Simulation summary

C49 titanium disilicide, neutral missing Ti atom, supercell of 30 atoms | optB88-vdW | electronic density of states near the Fermi level (within about 0.4 eV) 0.290 states/eV per atom
RuCuAl2 (Cmme, orthorhombic), Co atom occupying a Cu lattice site, 1/8 substitution | DFT (LDA) | electronic density of states near the Fermi level (within about 0.4 eV) 0.544 states/eV per atom | near-EF spin polarization -9.72 % | net spin magnetic moment per cell 1.103 μB | largest single-site spin moment (m_max) 0.856 μB
InBNSb (P3m1, trigonal) | DFT-PBEsol | electronic density of states near the Fermi level (within about 0.4 eV) 0.144 states/eV per atom
TaWTe4 (Pmn2_1, orthorhombic) | DFT-PBEsol | electronic density of states near the Fermi level (within about 0.4 eV) 0.370 states/eV per atom
VZn3 (Pm-3m, cubic), Ti atom occupying a vanadium lattice site, 1/8 substitution | RPBE | electronic density of states near the Fermi level (within about 0.4 eV) 0.522 states/eV per atom
cupric oxide, 2D form | DFT-PBE | electronic density of states near the Fermi level (within about 0.4 eV) 0.446 states/eV per atom
LiNbO3-type InFeO3 | DFT-r2SCAN (remark: not the ground state) | electronic density of states near the Fermi level (within about 0.4 eV) 0.025 states/eV per atom | near-EF spin polarization -53.42 % | largest single-site spin moment (m_max) 4.143 μB
Ca2SnGe2 (P4/mbm, tetragonal) | MS2 | electronic density of states near the Fermi level (within about 0.4 eV) 0.396 states/eV per atom